Calculated properties

We ran DFT (PBEsol) on BaSr₃Sn₂Te₆ in Cm and found that its mass density is 5.457 g/cm^3, its mean nearest-neighbour distance is 3.232 Å, its a-axis lattice constant is 24.22 Å, its b-axis lattice constant is 4.641 Å, its lattice parameter c is 8.052 Å and its conventional unit-cell parameter β is 109.4 deg.
We ran HSE06+BSE on cubic BN (uniaxial [001] strain of +1%) and found that its refractive index at 589 nm including excitonic effects is 2.243. In the lab, unstrained BN (cubic (zincblende), F-43m) shows a refractive index of 2.117 (at 589 nm, 300 K).